Computed values

According to DFT (LDA), Cd3MnTe4 (space group R3m) (spins ferromagnetic) (remark: doubtful: it includes the strain energy of another functional's geometry) has an energy of formation of -0.08 eV/atom.
At the DFT (PBEsol) level, monoclinic Fe$_{2}$PtCu$_{2}$Ni$_{2}$ (space group C2/m) shows a mean distance from the Cu site to its 12 nearest neighbours of 2.548 Å.
At the DFT (r2SCAN) level, tetragonal CuAg$_{4}$Zn$_{4}$ (space group I4/mmm) shows a volume of 15.1 Å³/atom.
At the r²SCAN+D3(BJ) level, GePSe (space group C2/m) shows an energy of formation of -0.11 eV/atom.
At the HISS level, rhombohedral ZnPtF$_{6}$ (space group R$\bar{3}$) shows a hole mass (harmonic mean over directions) of 2.918 m_e.
According to MACE-MPA-0+D3(BJ) (machine-learned potential), rhombohedral Sr$_{4}$Te$_{3}$ (space group R$\bar{3}$m) has a lowest optical phonon at the zone centre (negative if imaginary) of 38.40 cm⁻¹.
At the PET-MAD-S 1.6 (machine-learned potential) level, monoclinic AgCd$_{2}$GaTe$_{4}$ (space group Pm) shows a bulk modulus of 39 GPa.
At the MACE-MPA-0 (machine-learned potential) level, rhombohedral MgMn$_{2}$GeO$_{6}$ (space group R3) (remark: not the ground state; without LO-TO splitting) shows a top optical phonon of 583 cm-1.
According to DFT (r2SCAN), orthorhombic BaCaZnP$_{2}$ (space group Cmc2$_{1}$) has a hole mass (harmonic mean over directions) of 0.359 m_e.
According to DFT (LDA), orthorhombic CsAuS$_{2}$ (space group Cmcm) (remark: doubtful: it includes the strain energy of another functional's geometry) has an energy of formation of -0.64 eV/atom.
At the DFT (r2SCAN) level, SrSiO3 (space group Pm-3m) (remark: doubtful) shows a hole mass (harmonic mean over directions) of 0.893 m_e.
At the DFT (r2SCAN) level, tetragonal La$_{3}$Mg$_{4}$Y (space group P4/mmm) shows a bulk modulus of 35 GPa.
According to MS-PBEl, rhombohedral TiNb$_{2}$Pt$_{4}$Al (space group R$\bar{3}$m) has a volume of 15.9 Å³/atom.
According to rSCAN, TaCo (space group Immm) (remark: doubtful: it includes the strain energy of another functional's geometry) has an energy of formation of -0.10 eV/atom.
According to optB88-vdW, rhombohedral InGaMgO$_{4}$ (space group R3m) (under biaxial strain of +1.6% in the (0001) plane) has a volume of 12.4 Å³/atom.
According to DFT (r2SCAN), tetragonal Fe$_{2}$Ni$_{9}$As (space group P4/mmm) has an energy of formation of -0.13 eV/atom.